First-principles data

titanium on the gallium site near the interface of a-Al₂O₃ on a-InGaZnO₄, 2.2 Å into the a-InGaZnO₄ from interface 1 / TASK (remark: one site in one model; shallow levels aren't counted) / Fermi-level-independent charge state in the band gap of amorphous InGaZnO₄: 1 e
an O vacancy near the interface of amorphous SiO2 on amorphous InGaZnO4 (model 2), 2.1 Å into the amorphous InGaZnO4 from interface 2 / TASK (remark: one site in one model; shallow levels aren't counted; a lower structure may be missing) / Fermi-level-independent charge state in the band gap of amorphous InGaZnO₄: 2 e
a-HfO₂/a-InGaZnO₄ interface with a nearby oxygen vacancy, z = 4.4 Å into a-HfO₂ (z = 0 at interface 2), bonding neighbors: 3 Hf / r2SCAN (remark: one site in one model; shallow levels aren't counted; a lower structure may be missing) / Fermi-level-independent charge state in the band gap of amorphous InGaZnO₄: 2 e